According to r²SCAN+rVV10, a surface Cu atom (bonded to H and 9 Cu; level with the adsorbate-free surface's top heavy atom; one of 3 alike) beside the adsorbed product of the step SiHMe3 → SiMe3* + H* on bare Cu(111) (coverage 1.14 per nm²) (remark: the product may have lower forms) has a Cu-H bond distance of 1.73 Å, a Cu-Cu bond length (min) of 2.50 Å and a longest Cu-Cu bond distance of 2.54 Å.